Q: What does RPBE give for C in an interstitial site at the (101) twin boundary of MnP-structured NiSi (solute concentration at the boundary of 1 atom/1.01 nm²) (remark: not checked against measurements; the fracture surfaces are metastable)?
A: The solute-induced change in the work of separation per solute atom in the Rice-Wang model, lowest-energy site on either fracture surface (negative = embrittling) is -0.82 eV.

Task: estimate the TASK on r2SCAN geometries result for 4H-SiC (P63mc) doped with aluminum to 3.0×10²¹ cm⁻³ (6.25% of the silicon sites) (r2SCAN cell dimensions of the dopant-free crystal, periodic neutral dopants, h site 4-fold coordinated by C, local point group 3m, spin-orbit effects excluded) (remark: the same calculation in HSE06 missed its lab check; another form is close in energy, and other methods may prefer it).
Answer: calculated dopant-induced band-gap change ΔEg between host-derived band edges -0.078 eV

Q: What does transition-state theory on rev-vdW-DF2//r2SCAN+rVV10 give for the reaction O-H* + MoO2Cl2 → O-MoO2Cl* + HCl at a full inhibitor layer of HCOOH (bound by HCOOH + OH* → CHO2* + H2O; 4.5 per nm²) on a-Al2O3 slab with 7.2 surface OH per nm² (lateral cell area 1.11 nm², under 10 Pa of gas) (remark: not checked against measurements; an unconfirmed saddle; one patch of a glass that a learned potential made; the slab has a lower form; with estimated vibrations)?
A: The log10 of the net rate per site in s⁻¹ at 250 °C, for this reaction in the absence of competing ones is -10.2, the log10 of the net rate per site in s⁻¹ at 400 °C, for this reaction in the absence of competing ones is -8.1 and the log10 of the net rate per site in s⁻¹ at 550 °C, for this reaction in the absence of competing ones is -6.7.

Task: estimate the LAK result for W3CoB3 [#63] (relaxed using the r2SCAN functional, a the shortest axis and c the longest).
Answer: average Fermi velocity 3.63 ×10⁵ m/s